Computed values

Calculations on HfNO2Y (I212121, No. 24) with LAK (remark: doubtful: it includes the strain energy of another functional's geometry) yield a formation enthalpy of -3.14 eV per atom. Calculations on Ba2Sb2Se5 (P21/c, No. 14) with DFT-PBEsol yield a formation enthalpy of -1.04 eV per atom.